[DFT (r2SCAN)] Sr2W2N5 (111) surface [No. 12]: surface formation energy = 0.83 J/m^2
[r2SCAN+rVV10] MgIn2S4 [Fd-3m], (100) surface (remark: may be polar): surface formation energy = 0.89 J/m^2
[r2SCAN+rVV10] CdBi2 (100) surface [No. 58]: surface formation energy = 0.44 J/m^2
[DFT (r2SCAN)] MgSi (10-2) surface [No. 11]: surface formation energy = 0.82 J/m^2
[DFT (r2SCAN)] Lu7Bi8RhO32 [C2], (011) surface (remark: may be polar): surface formation energy = 0.93 J/m^2
[r2SCAN+rVV10] Ge2Se3 (0001) surface [No. 166]: surface formation energy = 0.18 J/m^2
[DFT (r2SCAN)] ordered AgIn0.5Ga0.5Se2 (101) surface [No. 82]: surface formation energy = 0.34 J/m^2
[DFT (r2SCAN)] Cs3FeO3 (10-1) surface [No. 14] (remark: perhaps lowered by a distortion): surface formation energy = 0.35 J/m^2
[DFT (r2SCAN)] ThFe5 (21-30) surface [No. 191]: surface formation energy = 2.02 J/m^2
[DFT (r2SCAN)] Rh2ZnB (041) surface [No. 63]: surface formation energy = 1.94 J/m^2
[r2SCAN+rVV10] ScAsS (001) surface [No. 129]: surface formation energy = 0.77 J/m^2
[DFT (r2SCAN)] Y12Bi3PO28 (30-1) surface [No. 12]: surface formation energy = 0.88 J/m^2
[DFT (r2SCAN)] Sr7Mn4O15 [P21/c], (100) surface: surface formation energy = 0.98 J/m^2
[DFT (r2SCAN)] YMoO3 (121) surface [No. 62]: surface formation energy = 1.57 J/m^2
[DFT (r2SCAN)] TiMoC2 (10-10) surface [No. 194]: surface formation energy = 2.86 J/m^2
[DFT (r2SCAN)] Ag3Sn2Ge3P6 (111) surface [No. 217] (remark: may be polar): surface formation energy = 0.86 J/m^2